First-principles data

r2SCAN run on russellite WBi₂O₆ finished: high-frequency relative permittivity = 5.68, lattice contribution to the static dielectric constant = 35.5, refraction index = 2.38, birefringence δ = 0.046, reflectance R (hν < Eg) = 0.167, electronic polarizability αe = 18.2 Å³ per formula unit